{"formula": "zinc-blende Ge₀.₅Si₀.₅", "case": "Au substituting for Ge, ordered model, charge -1, no free-carrier scattering, 1e20 defects/cm³, 300 K, relaxation-time approximation", "xc": "HSE06 (partly with r²SCAN force constants) + T-matrix and Boltzmann transport", "remark": "the same calculation in r2SCAN missed its lab check on dopants that give free carriers; rough, as its electronic state depends on the k-points; the real, disordered material conducts heat much less well; the force constants are rough", "frequency below which phonons carry 50% of the heat [THz]": 2.1, "phonon mean free path (MFP) at which cumulative κ reaches 50% of the total [nm]": 71}
{"formula": "zinc-blende GaAs", "sg": "F-43m", "case": "Bi on As's site, neutral, 1e20 defects/cm³, 300 K, relaxation-time approximation", "xc": "r²SCAN + T-matrix and Boltzmann transport", "remark": "this method missed its lab check", "frequency below which phonons carry 50% of the heat [THz]": 2.0, "phonon mean free path (MFP) at which cumulative κ reaches 50% of the total [nm]": 100}
{"formula": "α-aluminum(III) oxide", "case": "H substituting for O, charge +1, no free-carrier scattering, 1e20 defects/cm³, 300 K, relaxation-time approximation", "xc": "HSE06 (partly with r²SCAN force constants) + T-matrix and Boltzmann transport", "remark": "the same calculation in r2SCAN missed its lab check on dopants that give free carriers; the defect's scattering is probably a little low", "frequency below which phonons carry 50% of the heat [THz]": 4.6, "phonon mean free path (MFP) at which cumulative κ reaches 50% of the total [nm]": 56}
{"formula": "wurtzite GaN", "sg": "P63mc", "case": "vacancy on Ga's site, charge -3, no free-carrier scattering, 1e20 defects/cm³, 300 K, relaxation-time approximation", "xc": "HSE06 (partly with r²SCAN force constants) + T-matrix and Boltzmann transport", "remark": "the same calculation in r2SCAN missed its lab check on dopants that give free carriers; the defect's scattering is probably a little low; a lower structure may have been missed; this charge state may not be the stable one", "frequency below which phonons carry 50% of the heat [THz]": 1.8, "phonon mean free path (MFP) at which cumulative κ reaches 50% of the total [nm]": 910}
{"formula": "monoclinic HfO2", "sg": "P21/c", "case": "As on O's site, threefold O site, charge -1, As relaxed off the site, no free-carrier scattering, 1e20 defects/cm³, 300 K, relaxation-time approximation", "xc": "r²SCAN + T-matrix and Boltzmann transport", "remark": "this method missed its lab check on dopants that give free carriers; the defect's scattering is probably a little low; the host's anharmonic force constants fit less well than usual", "frequency below which phonons carry 50% of the heat [THz]": 2.0, "phonon mean free path (MFP) at which cumulative κ reaches 50% of the total [nm]": 31}
{"formula": "cubic BAs", "sg": "F-43m", "case": "interstitial Al, charge +1, no free-carrier scattering, 1e20 defects/cm³, 300 K, relaxation-time approximation", "xc": "r²SCAN + T-matrix and Boltzmann transport", "remark": "this method missed its lab check on dopants that give free carriers; rough, as its electronic state depends on the k-points", "frequency below which phonons carry 50% of the heat [THz]": 1.9, "phonon mean free path (MFP) at which cumulative κ reaches 50% of the total [nm]": 850}
{"formula": "rutile tin(IV) oxide", "sg": "P4₂/mnm", "case": "Ga substituting for Sn, charge -1, no free-carrier scattering, 1e20 defects/cm³, 300 K, relaxation-time approximation", "xc": "r²SCAN + T-matrix and Boltzmann transport", "remark": "this method missed its lab check on dopants that give free carriers; the defect's scattering is probably a little low", "frequency below which phonons carry 50% of the heat [THz]": 2.9, "phonon mean free path (MFP) at which cumulative κ reaches 50% of the total [nm]": 77}
{"formula": "MgO (magnesium monoxide)", "case": "vacancy on the O sublattice, neutral, 1e20 defects/cm³, 300 K, relaxation-time approximation", "xc": "PBEsol (partly with r²SCAN force constants) + T-matrix and Boltzmann transport", "remark": "the same calculation in r2SCAN missed its lab check; the change in the bonds probably reaches beyond the atoms calculated; a lower structure may have been missed; this charge state may not be the stable one", "frequency below which phonons carry 50% of the heat [THz]": 6.2, "phonon mean free path (MFP) at which cumulative κ reaches 50% of the total [nm]": 36}
{"formula": "AlAs (aluminium arsenide)", "case": "vacancy on the As sublattice, charge +3, no free-carrier scattering, 1e20 defects/cm³, 300 K, relaxation-time approximation", "xc": "HSE06 (partly with r²SCAN force constants) + T-matrix and Boltzmann transport", "remark": "the same calculation in r2SCAN missed its lab check on dopants that give free carriers; the defect's scattering is probably a little low; a lower structure may have been missed; this charge state may not be the stable one", "frequency below which phonons carry 50% of the heat [THz]": 1.3, "phonon mean free path (MFP) at which cumulative κ reaches 50% of the total [nm]": 300}
{"formula": "BN (boron nitride)", "sg": "F4̄3m", "case": "S substituting for N, charge +1, no free-carrier scattering, 1e20 defects/cm³, 300 K, relaxation-time approximation", "xc": "HSE06 (partly with r²SCAN force constants) + T-matrix and Boltzmann transport", "remark": "the same calculation in r2SCAN missed its lab check on dopants that give free carriers; the defect's scattering is probably a little low", "frequency below which phonons carry 50% of the heat [THz]": 7.5, "phonon mean free path (MFP) at which cumulative κ reaches 50% of the total [nm]": 470}
{"formula": "3C-carborundum", "case": "Mo substituting for C, charge +2, Mo relaxed off the site, no free-carrier scattering, 1e20 defects/cm³, 300 K, relaxation-time approximation", "xc": "r²SCAN + T-matrix and Boltzmann transport", "remark": "this method missed its lab check on dopants that give free carriers; the defect's scattering is probably a little low; may not be converged in the phonon mesh", "frequency below which phonons carry 50% of the heat [THz]": 1.9, "phonon mean free path (MFP) at which cumulative κ reaches 50% of the total [nm]": 3100}
{"formula": "ZnInGaO₄ (IGZO)", "sg": "R3m", "case": "vacancy on the O sublattice, ordered model, (1 Ga + 3 In)-coordinated O site, neutral, 1e20 defects/cm³, 300 K, relaxation-time approximation", "xc": "PBEsol (partly with r²SCAN force constants) + T-matrix and Boltzmann transport", "remark": "the same calculation in r2SCAN missed its lab check; the real, disordered material conducts heat much less well; a lower structure may have been missed; this charge state may not be the stable one", "frequency below which phonons carry 50% of the heat [THz]": 1.3, "phonon mean free path (MFP) at which cumulative κ reaches 50% of the total [nm]": 250}
{"formula": "corundum-type gallium sesquioxide", "case": "vacancy on the O sublattice, neutral, 1e20 defects/cm³, 300 K, relaxation-time approximation", "xc": "PBEsol (partly with r²SCAN force constants) + T-matrix and Boltzmann transport", "remark": "the same calculation in r2SCAN missed its lab check; may not be converged in the phonon mesh; the change in the bonds probably reaches beyond the atoms calculated; a lower structure may have been missed; this charge state may not be the stable one", "frequency below which phonons carry 50% of the heat [THz]": 2.5, "phonon mean free path (MFP) at which cumulative κ reaches 50% of the total [nm]": 54}
{"formula": "wurtzite InN", "sg": "P63mc", "case": "vacancy on In's site, charge -3, no free-carrier scattering, 1e20 defects/cm³, 300 K, relaxation-time approximation", "xc": "r²SCAN + T-matrix and Boltzmann transport", "remark": "this method missed its lab check on dopants that give free carriers; the defect's scattering is probably a little low; a lower structure may have been missed; this charge state may not be the stable one", "frequency below which phonons carry 50% of the heat [THz]": 1.3, "phonon mean free path (MFP) at which cumulative κ reaches 50% of the total [nm]": 370}
{"formula": "cubic diamond (carbon)", "case": "substitutional Zr impurity, neutral, 1e20 defects/cm³, 300 K, relaxation-time approximation", "xc": "HSE06 (partly with r²SCAN force constants) + T-matrix and Boltzmann transport", "remark": "the same calculation in r2SCAN missed its lab check; from a small supercell, whose images affect the defect strongly", "frequency below which phonons carry 50% of the heat [THz]": 9.5, "phonon mean free path (MFP) at which cumulative κ reaches 50% of the total [nm]": 200}
{"formula": "wurtzite beryllium monoxide", "case": "As substituting for O, charge -1, no free-carrier scattering, 1e20 defects/cm³, 300 K, relaxation-time approximation", "xc": "PBEsol (partly with r²SCAN force constants) + T-matrix and Boltzmann transport", "remark": "the same calculation in r2SCAN missed its lab check on dopants that give free carriers; the defect's scattering is probably a little low; the change in the bonds probably reaches beyond the atoms calculated", "frequency below which phonons carry 50% of the heat [THz]": 9.2, "phonon mean free path (MFP) at which cumulative κ reaches 50% of the total [nm]": 34}
{"formula": "zinc-blende BP", "sg": "F-43m", "case": "Cr on B's site, charge +1, 2 unpaired electrons, no free-carrier scattering, 1e20 defects/cm³, 300 K, relaxation-time approximation", "xc": "r²SCAN + T-matrix and Boltzmann transport", "remark": "this method missed its lab check on dopants that give free carriers; leaves out scattering by the defect's spin or reorientation", "frequency below which phonons carry 50% of the heat [THz]": 3.0, "phonon mean free path (MFP) at which cumulative κ reaches 50% of the total [nm]": 440}
{"formula": "AlSb (aluminium antimonide)", "case": "N substituting for Sb, neutral, 1e20 defects/cm³, 300 K, relaxation-time approximation", "xc": "HSE06 (partly with r²SCAN force constants) + T-matrix and Boltzmann transport", "remark": "the same calculation in r2SCAN missed its lab check", "frequency below which phonons carry 50% of the heat [THz]": 1.1, "phonon mean free path (MFP) at which cumulative κ reaches 50% of the total [nm]": 640}
{"formula": "m-zirconium(IV) oxide", "case": "vacancy on the O sublattice, fourfold O site, charge +2, no free-carrier scattering, 1e20 defects/cm³, 300 K, relaxation-time approximation", "xc": "PBEsol (partly with r²SCAN force constants) + T-matrix and Boltzmann transport", "remark": "the same calculation in r2SCAN missed its lab check on dopants that give free carriers; the defect's scattering is probably a little low; the host's anharmonic force constants fit less well than usual; a lower structure may have been missed; this charge state may not be the stable one", "frequency below which phonons carry 50% of the heat [THz]": 2.6, "phonon mean free path (MFP) at which cumulative κ reaches 50% of the total [nm]": 25}
{"formula": "AlN (aluminium nitride)", "case": "Sr substituting for Al, charge -1, no free-carrier scattering, 1e20 defects/cm³, 300 K, relaxation-time approximation", "xc": "HSE06 (partly with r²SCAN force constants) + T-matrix and Boltzmann transport", "remark": "the same calculation in r2SCAN missed its lab check on dopants that give free carriers; the defect's scattering is probably a little low", "frequency below which phonons carry 50% of the heat [THz]": 6.0, "phonon mean free path (MFP) at which cumulative κ reaches 50% of the total [nm]": 60}
{"formula": "Ge (germanium)", "case": "substitutional S impurity, neutral, 1e20 defects/cm³, 300 K, relaxation-time approximation", "xc": "HSE06 (partly with r²SCAN force constants) + T-matrix and Boltzmann transport", "remark": "the same calculation in r2SCAN missed its lab check; rough, as its electronic state depends on the k-points; the force constants are rough", "frequency below which phonons carry 50% of the heat [THz]": 1.0, "phonon mean free path (MFP) at which cumulative κ reaches 50% of the total [nm]": 550}
{"formula": "zinc-blende aluminum monophosphide", "sg": "F4̄3m", "case": "Ti substituting for Al, charge +1, no free-carrier scattering, 1e20 defects/cm³, 300 K, relaxation-time approximation", "xc": "HSE06 (partly with r²SCAN force constants) + T-matrix and Boltzmann transport", "remark": "the same calculation in r2SCAN missed its lab check on dopants that give free carriers; the defect's scattering is probably a little low", "frequency below which phonons carry 50% of the heat [THz]": 2.4, "phonon mean free path (MFP) at which cumulative κ reaches 50% of the total [nm]": 240}
{"formula": "ZnO (zinc monoxide)", "case": "vacancy on the Zn sublattice, charge -2, no free-carrier scattering, 1e20 defects/cm³, 300 K, relaxation-time approximation", "xc": "r²SCAN + T-matrix and Boltzmann transport", "remark": "this method missed its lab check on dopants that give free carriers; the defect's scattering is probably a little low; a lower structure may have been missed; this charge state may not be the stable one; rough, as an atom is too loosely held to be harmonic", "frequency below which phonons carry 50% of the heat [THz]": 2.1, "phonon mean free path (MFP) at which cumulative κ reaches 50% of the total [nm]": 41}
{"formula": "zinc-blende InP", "sg": "F-43m", "case": "O on P's site, neutral, 1 unpaired electron, 1e20 defects/cm³, 300 K, relaxation-time approximation", "xc": "HSE06 (partly with r²SCAN force constants) + T-matrix and Boltzmann transport", "remark": "the same calculation in r2SCAN missed its lab check; leaves out scattering by the defect's spin or reorientation", "frequency below which phonons carry 50% of the heat [THz]": 1.4, "phonon mean free path (MFP) at which cumulative κ reaches 50% of the total [nm]": 570}